DFT results

Q: What does harmonic transition-state theory on RPBE//rev-vdW-DF2 give for Mo–C₂H₅ bond cleavage in adsorbed Mo(C₂H₅), giving Mo* + C₂H₅*, on Mo(110)?
A: The lg(k_fwd/s⁻¹) at 200 °C is 10.2, the lg(k_fwd/s⁻¹) at 300 °C is 10.6, the lg(k_fwd/s⁻¹) at 400 °C is 10.9 and the base-10 logarithm of the per-site reverse rate constant in s⁻¹ at 300 °C and unit coverages is 9.1.

Q: What does harmonic transition-state theory on rev-vdW-DF2 give for the reaction Ru(cyclo[C(CH2CH3)CCHCHCH])* → Ru* + cyclo[C(CH2CH3)CCHCHCH]* on Ru(10-15) (remark: this method missed its lab check on barriers; no saddle, and the path may rise further)?
A: The lg(k_fwd/s⁻¹) at 200 °C is 5.2, the lg(k_fwd/s⁻¹) at 300 °C is 6.6, the lg(k_fwd/s⁻¹) at 400 °C is 7.6 and the base-10 logarithm of the per-site reverse rate constant in s⁻¹ at 300 °C and unit coverages is 6.4.

Q: What does harmonic transition-state theory on optB88-vdW//rev-vdW-DF2 give for the reaction Ir(MeCp)(chd)* + O* → Ir(chd)* + cyclo[C(CH3)(O)CHCHCHCH]* on Ir(111) (chd: 1,3-cyclohexadiene) (remark: the same calculation in rev-vdW-DF2 missed its lab check on barriers; the path may rise further; only an estimate, as no saddle converged)?
A: The log10 of the forward rate constant in site⁻¹ s⁻¹ at 200 °C and unit coverages is 5.9, the log10 of the forward rate constant in site⁻¹ s⁻¹ at 300 °C and unit coverages is 7.1, the log10 of the forward rate constant in site⁻¹ s⁻¹ at 400 °C and unit coverages is 7.9 and the base-10 logarithm of the per-site reverse rate constant in s⁻¹ at 300 °C and unit coverages is -13.5.

Q: What does harmonic transition-state theory on r2SCAN+rVV10//rev-vdW-DF2 give for the reaction C2H2* → CHC* + H* on Rh(111) (remark: the same calculation in rev-vdW-DF2 missed its lab check on barriers; the slab's lower magnetic state isn't used)?
A: The lg(k_fwd/s⁻¹) at 200 °C is 5.1, the lg(k_fwd/s⁻¹) at 300 °C is 6.6, the lg(k_fwd/s⁻¹) at 400 °C is 7.7, the base-10 logarithm of the per-site reverse rate constant in s⁻¹ at 300 °C and unit coverages is 6.8 and the log10 γ at 300 °C, γ = reaction probability per gas-surface collision is 0.0.